With HSE06 hybrid DFT, we obtain for the manganese-beryllium pair (Mn$_{Ga}$–Be$_{i}$) in wurtzite GaN (No. 186) (most favourable atomic arrangement for each defect charge) (remark: not checked against measurements) a ΔV$_{rel}$ (q = +1, E$_{F}$ = E$_{V}$) of 8.9 Å³, a relaxation volume ΔV$_{rel}$ of the +1 charge state, Fermi energy at the conduction band edge of 15.0 Å³, a dE_f/dε_∥ ((001) biaxial strain, tension positive, charge state +1, E$_{F}$ = E$_{VBM}$) of -119 meV/%, a strain derivative of the defect formation energy for uniaxial stress along [100] (tensile strain positive), charge state +1, E$_{F}$ at the VBM, minimum over defect orientations of -49 meV/% and a max. dE_f/dε over orientations (uniaxial stress ∥ [100], tensile ε > 0, q = +1, E$_{F}$ = E$_{VBM}$) of -24 meV/%. Calculations on the gallium-lithium pair (Ga$_{Ge}$–Li$_{i}$) in Ge-I (most favourable atomic arrangement for each defect charge) with HSE06 hybrid DFT yield a relaxation volume ΔV$_{rel}$ of the 0 charge state of 7.6 Å³, a strain derivative of the formation energy in charge state 0 under tensile biaxial strain in the (001) plane of -44 meV/%, a strain sensitivity of the defect formation energy under [110] uniaxial tensile stress, signed minimum over orientations (q = 0) of -24 meV/% and a highest slope of formation energy vs. tensile strain among defect orientations, uniaxial stress along [110], charge 0 of -20 meV/%. Calculations on F on O's site next to F on O's site in alpha-quartz GeO2 (P3121) (in its lowest form at each charge) with DD-r²SCAN (remark: the pair may not be bound; not checked against measurements) yield a ΔV$_{rel}$ (q = -2, E$_{F}$ = E$_{V}$) of 0.2 Å³, a relaxation volume ΔV$_{rel}$ of the -2 charge state, Fermi energy at the conduction band edge of -15.0 Å³, a dE_f/dε_∥ ((001) biaxial strain, tension positive, charge state -2, E$_{F}$ = E$_{VBM}$) of -47 meV/%, a strain derivative of the defect formation energy for uniaxial stress along [100] (tensile strain positive), charge state -2, E$_{F}$ at the VBM, minimum over defect orientations of -26 meV/% and a max. dE_f/dε over orientations (uniaxial stress ∥ [100], tensile ε > 0, q = -2, E$_{F}$ = E$_{VBM}$) of -12 meV/%. Calculations on the nitrogen-tin pair (N$_{O}$–Sn$_{Si}$) in α-quartz SiO$_{2}$ (most favourable atomic arrangement for each defect charge) with r2SCAN meta-GGA (remark: not checked against measurements) yield a relaxation volume ΔV$_{rel}$ of the 0 charge state of 16.5 Å³. Calculations on the sulfur-oxygen pair (S$_{Si}$–O$_{i}$) in Si-I (most favourable atomic arrangement for each defect charge) with DD-r²SCAN yield a ΔV$_{rel}$ (q = +1, E$_{F}$ = E$_{V}$) of 13.1 Å³, a relaxation volume ΔV$_{rel}$ of the +1 charge state, Fermi energy at the conduction band edge of 10.3 Å³, a (dE_f/dε_∥)_min over orientations, (001) biaxial strain, tension positive, q = +1, E$_{F}$ = E$_{VBM}$ of -116 meV/%, a maximum dE_f/dε over defect orientations for biaxial tensile strain in the (001) plane, q = +1, E$_{F}$ at the VBM of -91 meV/%, a strain derivative of the defect formation energy for uniaxial stress along [110] (tensile strain positive), charge state +1, E$_{F}$ at the VBM, minimum over defect orientations of -149 meV/% and a max. dE_f/dε over orientations (uniaxial stress ∥ [110], tensile ε > 0, q = +1, E$_{F}$ = E$_{VBM}$) of 40 meV/%. Calculations on the aluminum-fluorine pair (Al$_{Si}$–F$_{O}$) in sinoite (Si$_{2}$N$_{2}$O) (most favourable atomic arrangement for each defect charge) with HSE06 hybrid DFT (remark: not checked against measurements) yield a relaxation volume ΔV$_{rel}$ of the 0 charge state of 6.7 Å³, a strain derivative of the formation energy in charge state 0 under tensile biaxial strain in the (001) plane of -78 meV/% and a dE_f/dε (uniaxial stress ∥ [100], tensile ε > 0, q = 0) of -1 meV/%. With r2SCAN meta-GGA, we obtain for the gallium-nitrogen pair (Ga$_{Al}$–N$_{O}$) in sapphire (Al$_{2}$O$_{3}$) (most favourable atomic arrangement for each defect charge) (remark: the spin is unsure; not checked against measurements) a ΔV$_{rel}$ (q = +1, E$_{F}$ = E$_{V}$) of 6.5 Å³, a relaxation volume ΔV$_{rel}$ of the +1 charge state, Fermi energy at the conduction band edge of 14.5 Å³, a dE_f/dε_∥ ((001) biaxial strain, tension positive, charge state +1, E$_{F}$ = E$_{VBM}$) of -153 meV/%, a strain derivative of the defect formation energy for uniaxial stress along [100] (tensile strain positive), charge state +1, E$_{F}$ at the VBM, minimum over defect orientations of -81 meV/% and a max. dE_f/dε over orientations (uniaxial stress ∥ [100], tensile ε > 0, q = +1, E$_{F}$ = E$_{VBM}$) of -28 meV/%. Calculations on Si on As's site next to a vacancy of B in cubic BAs (F-43m) (in its lowest form at each charge) with r2SCAN meta-GGA (remark: not checked against measurements) yield a relaxation volume ΔV$_{rel}$ of the 0 charge state of -1.9 Å³, a strain derivative of the formation energy in charge state 0 under tensile biaxial strain in the (001) plane of 26 meV/%, a strain sensitivity of the defect formation energy under [110] uniaxial tensile stress, signed minimum over orientations (q = 0) of -6 meV/% and a highest slope of formation energy vs. tensile strain among defect orientations, uniaxial stress along [110], charge 0 of 31 meV/%. With RPBE, we obtain for the sulfur-vacancy pair (S$_{N}$–V$_{N}$) in theta-TaN (lowest-energy structure on the migration pathway) (remark: a rival form or path lies close; not checked against measurements) a trace of the relaxation volume tensor of 9.6 Å³. With r2SCAN meta-GGA, we obtain for the lanthanum-nitrogen pair (La$_{Zr}$–N$_{O}$) in monoclinic ZrO$_{2}$ (most favourable atomic arrangement for each defect charge) (remark: not checked against measurements) a ΔV$_{rel}$ (q = +3, E$_{F}$ = E$_{V}$) of 21.3 Å³ and a relaxation volume ΔV$_{rel}$ of the +3 charge state, Fermi energy at the conduction band edge of 21.7 Å³. Calculations on the nitrogen-sulfur pair (N$_{O}$–S$_{O}$) in wurtzite ZnO (No. 186) (most favourable atomic arrangement for each defect charge) with DD-r²SCAN (remark: not checked against measurements) yield a ΔV$_{rel}$ (q = -1, E$_{F}$ = E$_{V}$) of 12.7 Å³, a relaxation volume ΔV$_{rel}$ of the -1 charge state, Fermi energy at the conduction band edge of 10.2 Å³, a dE_f/dε_∥ ((001) biaxial strain, tension positive, charge state -1, E$_{F}$ = E$_{VBM}$) of -113 meV/%, a strain derivative of the defect formation energy for uniaxial stress along [100] (tensile strain positive), charge state -1, E$_{F}$ at the VBM, minimum over defect orientations of -39 meV/% and a max. dE_f/dε over orientations (uniaxial stress ∥ [100], tensile ε > 0, q = -1, E$_{F}$ = E$_{VBM}$) of -27 meV/%. Calculations on a pair made of boron incorporated on the silicon sublattice and vanadium incorporated on the silicon sublattice in 4H-SiC (most favourable atomic arrangement for each defect charge) with DD-r²SCAN (remark: the pair may not be bound; not checked against measurements) yield a ΔV$_{rel}$ (q = -2, E$_{F}$ = E$_{V}$) of 0.4 Å³, a relaxation volume ΔV$_{rel}$ of the -2 charge state, Fermi energy at the conduction band edge of -0.6 Å³, a dE_f/dε_∥ ((001) biaxial strain, tension positive, charge state -2, E$_{F}$ = E$_{VBM}$) of 22 meV/%, a strain derivative of the defect formation energy for uniaxial stress along [100] (tensile strain positive), charge state -2, E$_{F}$ at the VBM, minimum over defect orientations of 8 meV/% and a max. dE_f/dε over orientations (uniaxial stress ∥ [100], tensile ε > 0, q = -2, E$_{F}$ = E$_{VBM}$) of 10 meV/%. With GGA-PBEsol, we obtain for Mo on Ni's site next to a vacancy of Ni in Ni (Fm-3m) (in the lowest form on its migration path) (remark: a rival form or path lies close; the same calculation in RPBE missed its lab check) a trace of the relaxation volume tensor of 0.7 Å³. With r2SCAN meta-GGA, we obtain for nitrogen incorporated on the tellurium sublattice (N$_{Te}$) in ZnTe (No. 216) (most favourable atomic arrangement for each defect charge) (remark: not checked against measurements) a ΔV$_{rel}$ (q = -1, E$_{F}$ = E$_{V}$) of -48.6 Å³, a relaxation volume ΔV$_{rel}$ of the -1 charge state, Fermi energy at the conduction band edge of -64.8 Å³, a dE_f/dε_∥ ((001) biaxial strain, tension positive, charge state -1, E$_{F}$ = E$_{VBM}$) of 138 meV/% and a formation energy strain slope, uniaxial tension ∥ [110], q = -1, E$_{F}$ − E$_{VBM}$ = 0 of 69 meV/%. With DD-r²SCAN, we obtain for the hafnium-phosphorus pair (Hf$_{Si}$–P$_{Si}$) in beta-Si$_{3}$N$_{4}$ (most favourable atomic arrangement for each defect charge) (remark: not checked against measurements) a ΔV$_{rel}$ (q = -1, E$_{F}$ = E$_{V}$) of 12.6 Å³, a relaxation volume ΔV$_{rel}$ of the -1 charge state, Fermi energy at the conduction band edge of 10.4 Å³, a dE_f/dε_∥ ((001) biaxial strain, tension positive, charge state -1, E$_{F}$ = E$_{VBM}$) of -379 meV/%, a strain derivative of the defect formation energy for uniaxial stress along [100] (tensile strain positive), charge state -1, E$_{F}$ at the VBM, minimum over defect orientations of -374 meV/% and a max. dE_f/dε over orientations (uniaxial stress ∥ [100], tensile ε > 0, q = -1, E$_{F}$ = E$_{VBM}$) of 27 meV/%. With r2SCAN meta-GGA, we obtain for the zinc-vacancy pair (Zn$_{In}$–V$_{O}$) in cubic In$_{2}$O$_{3}$ (most favourable atomic arrangement for each defect charge) (remark: not checked against measurements) a ΔV$_{rel}$ (q = +1, E$_{F}$ = E$_{V}$) of -2.0 Å³, a relaxation volume ΔV$_{rel}$ of the +1 charge state, Fermi energy at the conduction band edge of 3.4 Å³, a (dE_f/dε_∥)_min over orientations, (001) biaxial strain, tension positive, q = +1, E$_{F}$ = E$_{VBM}$ of 16 meV/%, a maximum dE_f/dε over defect orientations for biaxial tensile strain in the (001) plane, q = +1, E$_{F}$ at the VBM of 27 meV/%, a strain derivative of the defect formation energy for uniaxial stress along [110] (tensile strain positive), charge state +1, E$_{F}$ at the VBM, minimum over defect orientations of -25 meV/% and a max. dE_f/dε over orientations (uniaxial stress ∥ [110], tensile ε > 0, q = +1, E$_{F}$ = E$_{VBM}$) of 38 meV/%.